Simulation summary

| formula | space group | functional | remark | magnetic moment per atom [Bohr magnetons per atom] |
|---|---|---|---|---|
| Pt₇MgSi₂ | I4/mmm, tetragonal | r2SCAN+rVV10 | - | 0.00 |
| CdSb4Te7 | P-3m1 | optB86b-vdW | - | 0.00 |
| AlCu₅Pd₂ | P4/mmm, tetragonal | r2SCAN | - | 0.00 |
| AuMn₇N₂ | P4/mmm, tetragonal | r2SCAN | - | 1.69 |
| GaPtBa₂ | R3m, rhombohedral | r2SCAN+rVV10 | the magnetic order is undecided | 0.19 |
| SbN₈S₁₆As₇F₄₈ | C2/m, monoclinic | rev-vdW-DF2 | - | 0.00 |
| Zn₂CuGd | Pnma, orthorhombic | r2SCAN+rVV10 | - | 1.91 |
| Al₂MgSe₄ | R3̄m, rhombohedral | r2SCAN | - | 0.00 |
| Ti₈ZnCa₇Te₈O₄₈ | P312, trigonal | r2SCANh | - | 0.00 |
| Au₈MgAg₇F₃₂ | I422, tetragonal | PBE0 | - | 0.02 |
| CuCdGaS3 | Cc | r2SCAN+rVV10 | - | 0.00 |
| HfZrAu2Ga2 | P-6m2 | r2SCAN+rVV10 | - | 0.00 |